With r²SCAN, we obtain for CuP$_2$ (space group Pna2$_1$) a R at λ = 450 nm of 27 %, a R at λ = 550 nm of 30 %, a R at λ = 633 nm of 42 % and a R at λ = 650 nm of 43 %.
With r2SCAN+rVV10, we obtain for LaSe$_2$ (space group I4/mmm) a R at λ = 450 nm of 21 %, a R at λ = 550 nm of 21 %, a R at λ = 633 nm of 37 % and a R at λ = 650 nm of 41 %.
Calculations on Li2Mg6Au (space group P-3m1) with r²SCAN yield a R at λ = 450 nm of 75 %, a R at λ = 550 nm of 76 %, a R at λ = 633 nm of 77 % and a R at λ = 650 nm of 77 %.
With r²SCAN, we obtain for Mg3Au2 (space group P-3m1) a R at λ = 450 nm of 66 %, a R at λ = 550 nm of 70 %, a R at λ = 633 nm of 61 % and a R at λ = 650 nm of 60 %.
With r²SCAN, we obtain for Mg$_5$In$_6$Ga (space group Immm) a R at λ = 450 nm of 87 %, a R at λ = 550 nm of 86 %, a R at λ = 633 nm of 85 % and a R at λ = 650 nm of 85 %.
Calculations on Sc$_5$Rh$_6$Ga (space group Immm) with r²SCAN yield a R at λ = 450 nm of 33 %, a R at λ = 550 nm of 43 %, a R at λ = 633 nm of 54 % and a R at λ = 650 nm of 55 %.
With r²SCAN, we obtain for LaNb$_2$Os$_2$ (space group I4/mmm) a R at λ = 450 nm of 44 %, a R at λ = 550 nm of 53 %, a R at λ = 633 nm of 50 % and a R at λ = 650 nm of 50 %.
Calculations on Th$_2$Cu (space group I4/mcm) with r²SCAN yield a R at λ = 450 nm of 76 %, a R at λ = 550 nm of 77 %, a R at λ = 633 nm of 76 % and a R at λ = 650 nm of 76 %.